Simulation summary

clean Ge(001)-(2×1) surface, εxx = εyy = −1.5%, reaction SiH3CH3(g) → SiH2CH3* + H* (dissociative adsorption) at the two atoms of one dimer (bare Ge and bare Ge), in-plane supercell area 2.48 nm² by r²SCAN+rVV10 => R(Si-Ge) in the transition-state geometry, new bond 2.72 Å, R(H-Ge) in the transition-state geometry, new bond 1.66 Å, R(Si-H) in the transition-state geometry, bond broken 1.82 Å, lower-bound estimate of the transition structure's imaginary frequency 251 cm⁻¹